Formula	System	Method	Spin density integrated over the atom's Voronoi cell [electrons]
monoclinic hafnium oxide	Oᵢ–Nb(Hf) complex, charge -2, spin 1/2, about C1 symmetry, nucleus: Hf with 8 O at 2.07 to 2.53 Å, 3.37 Å from the atom with the most spin	DD-PBE0 on HSE06 geometries	0.004